r2SCAN meta-GGA run on NaH [Fm-3m], (001) surface, 16.8 Å film finished: surface formation energy = 0.3 J/m2
LDA+SOC run on rock salt SnTe (001) surface [Fm-3m], 9.4 Å film (remark: doubtful: it includes the strain energy of another functional's geometry) finished: surface formation energy = 0.3 J/m2
DFT-LDA run on zinc blende GaP (110) surface [F-43m], 7.7 Å film finished: surface formation energy = 1.0 J/m2; vs experimental value: surface energy = 1.9 J/m² (zinc-blende, (110) face)
revPBE run on ordered TaAs1.5P0.5 (010) surface [Cm], 5.0 Å film (remark: doubtful: it includes the strain energy of another functional's geometry) finished: surface formation energy = 1.6 J/m2
DFT (PBE) run on PbMg (100) surface [Pmma], 16.0 Å film finished: surface formation energy = 0.4 J/m2
r2SCAN+D3(BJ)-ATM run on HfTiN2 [Pmmn], (001) surface, 10.5 Å film finished: surface formation energy = 2.8 J/m2
DFT-LDA run on Cu (111) surface [Fm-3m], 8.4 Å film (remark: doubtful: it includes the strain energy of another functional's geometry) finished: surface formation energy = 1.8 J/m2; vs experimental value: Cu (fcc, Fm-3m): mean surface energy = 1.75 J/m²
SevenNet-0 (machine-learned potential) run on D022 TaPd3 [I4/mmm], (100) surface, 5.9 Å film finished: surface formation energy = 1.7 J/m2